Within r2SCAN+rVV10, P (space group Cmce) (black-phosphorus-type structure, axes a < c < b, in shear on (010) along [101], other stresses relaxed) is found to have a length of the most stretched P–P bond at 14% shear strain of 2.250 Å, a length of the most stretched P–P bond at 15.8% shear strain of 2.250 Å and a length of the most stretched P–P bond at 17.5% shear strain of 2.251 Å.